Computed values

We ran DFT (r2SCAN) on the (101) surface of Mg5LaAg4 intermetallic (P4/mmm) (9.7 Å film) and found that its average nearest-neighbour interatomic distance is 2.860 Å, its slab thickness between the outermost nuclei is 8.949 Å and its minimum atomic pair distance r_min is 2.749 Å.
We ran DFT (r2SCAN) on the (010) surface of Ca2Ni intermetallic (Pnma) (9.9 Å film) and found that its average nearest-neighbour interatomic distance is 2.632 Å, its slab thickness between the outermost nuclei is 8.130 Å and its minimum atomic pair distance r_min is 2.254 Å.
We ran DFT (r2SCAN) on the (110) surface of MoRh3Al2 (P4/mmm) (8.1 Å film) and found that its average nearest-neighbour interatomic distance is 2.524 Å, its slab thickness between the outermost nuclei is 6.401 Å and its minimum atomic pair distance r_min is 2.460 Å.
When the (10-10) surface of scandium cobalt silicide (Sc2Co3Si) (P6_3/mmc) (4.3 Å film) is calculated with DFT (PBEsol), the average nearest-neighbour interatomic distance is 2.419 Å, the slab thickness between the outermost nuclei is 3.105 Å and the minimum atomic pair distance r_min is 2.293 Å.
When a (11-20) film of La2NiCuO6 (about 11 Å thick, with S for the outermost O) is calculated with DFT (PBEsol), the average nearest-neighbour interatomic distance is 2.024 Å, the out-of-plane distance between the outermost atoms is 11.50 Å and the substituent–host NN distance in the slab is 2.125 Å.
When the (010) surface of CaMn2Bi2 intermetallic (P2_1/m) (6.1 Å film) is calculated with DFT (PBEsol) (remark: not the ground state), the average nearest-neighbour interatomic distance is 2.738 Å, the slab thickness between the outermost nuclei is 4.591 Å and the minimum atomic pair distance r_min is 2.593 Å.
When the Ba2MgO6Se(110) surface (Fm-3m) (8.4 Å film) is calculated with hybrid DFT (HSE06), the average nearest-neighbour interatomic distance is 2.002 Å, the slab thickness between the outermost nuclei is 7.996 Å and the minimum atomic pair distance r_min is 1.692 Å.
We ran DFT (r2SCAN) on the (100) surface of Mg2Au2Ag3 intermetallic (C2/m) (8.8 Å film) and found that its average nearest-neighbour interatomic distance is 2.762 Å, its slab thickness between the outermost nuclei is 7.793 Å and its minimum atomic pair distance r_min is 2.703 Å.
We ran DFT (r2SCAN) on cobalt nickel boride (CoNi2B) (P1) (remark: doubtful: the cells may differ in a second way, such as a distortion that only some of them made, so their differences needn't come from the stated change) and found that its average nearest-neighbour interatomic distance is 2.089 Å, its average bond length from Ni to its 2 closest atoms is 2.108 Å and its average bond length from Co to its 2 closest atoms is 2.146 Å.
When the CKNO(11-20) surface (R3m) (8.3 Å film) is calculated with hybrid DFT (HSE06), the average nearest-neighbour interatomic distance is 1.574 Å, the slab thickness between the outermost nuclei is 6.231 Å and the minimum atomic pair distance r_min is 1.180 Å.
We ran hybrid DFT (HSE06) on the Ba2I2MgS2(100) surface (I4/mmm) (5.0 Å film) and found that its average nearest-neighbour interatomic distance is 2.936 Å, its slab thickness between the outermost nuclei is 3.938 Å and its minimum atomic pair distance r_min is 2.441 Å.
We ran DFT (r2SCAN) on the (110) surface of Ta3In (P4/mmm) (7.2 Å film) and found that its average nearest-neighbour interatomic distance is 2.811 Å, its slab thickness between the outermost nuclei is 5.559 Å and its minimum atomic pair distance r_min is 2.740 Å.